DFT results

Crystal, Space group, Method, Bulk modulus B0 [GPa]
Ti3MoAl8, Amm2, EAM (force field), 57